Simulation summary

HSE06+D3 gives C26H34N4 in P-1 (P = 2 GPa) a calculated energy band gap of 2.2 eV.
HSE06 predicts that BaMo2O8Pb in I-4 has an electron band mass of 1.20 m0.
PET-OMAD-S (machine-learned potential) predicts that BCdLiN2 in I-4m2 (at the lattice parameters of LiMgBN2) has an elastic constant C11 of 123.0 GPa, an elastic constant C12 of 158.2 GPa, an elastic constant C13 of 150.7 GPa, an elastic constant C33 of 194.2 GPa and an elastic constant C44 of -19.38 GPa.
PBEsol gives Sc3Co2Al4 in P-6 (no spin) a density of states within about 0.2 eV of the Fermi energy of 0.755 states/eV per atom and an energy relative to the ferromagnetically initialized state of 12.53 meV per Co atom.
HSE06 gives Al2B2P3Sb in R3m (remark: doubtful: it includes the strain energy of another functional's geometry) a heat of formation of -0.2 eV per atom.
LDA gives B2 CoFe in Pm-3m ((110) in-plane biaxial strain of +1.5%) a density of states within about 0.2 eV of the Fermi energy of 0.923 states/eV per atom, a mean Fermi velocity ⟨vF⟩ of 3.244 10⁵ m/s, a spin polarisation in the vicinity of the Fermi level of -65.98 %, a largest single-site spin moment (m_max) of 2.613 Bohr magnetons, a MAE (positive for easy axis) of -0.026 meV per atom and a MAE per unit volume (positive for easy-axis anisotropy) of -0.386 MJ/m³. In experiments on unstrained Fe0.5Co0.5 (alloy), the magnetic anisotropy constant is -0.0068 MJ/m³ (293 K, K1). In experiments on unstrained CoFe (Pm-3m), the ordered moment is 2.9 μB (for Fe).
HSE06 gives Ga2N3Sc in Amm2 a calculated smallest direct gap of 1.978 eV.
HSE06 predicts that Al3B3N3SbP2 in P31m (+1.5% biaxial strain in the (0001) plane, other dimensions held) has a mean nearest-neighbour distance of 1.807 Å, a minimum distance from B to its nearest neighbors of 1.600 Å and a maximum first-shell bond length around boron of 1.600 Å.